First-principles data

tetragonal AgC₂Na (P4/mmm), (1 1 0) surface plane, 7.9 Å film
functional: PBEsol+D3
ionisation energy: 5.54 eV

trigonal IrNaS₂ (P3̄m1)
functional: SCAN
reciprocal of the direction-averaged inverse hole effective mass: 0.886 m₀

Sn2BiSbSe5 (Cm)
functional: TM
calculated VBM–CBM gap: 0.00 eV

monoclinic Mg₂C₃ (magnesium sesquicarbide) (C2/m), (1 0 0) surface plane, 4.7 Å film
functional: r²SCAN+D3(BJ)
ionisation energy: 4.39 eV

trigonal Ga₂In₂SeTe₃ (P3m1), neutral tellurium monovacancy (site 1 of 3), 32-atom cell
functional: rVV10
average nearest-neighbor outward relaxation at the defect site: -0.336 angstrom
largest atomic shift in the host crystal: 0.357 angstrom

tetragonal Co₂Ge₂Pd (P4/mbm), (1 0 1) surface plane, 8.8 Å film
functional: HSE06
remark: doubtful: it includes the strain energy of another functional's geometry
E_surf: 0.20 J m⁻²

triclinic Ga₃Sr₃Zn₈ (P1̄)
functional: optB88-vdW
mean density of states in a window of roughly ±0.4 eV centred on EF: 0.424 states/eV per atom

SrAl4O7 (C2/c), Mn substituting for Al (site 1 of 2), 1 in 8
functional: PBEsol+DMFT
largest persistent d-electron local moment in the paramagnet: 3.877 μ_B
instantaneous d-shell moment (maximum over sites): 3.951 μ_B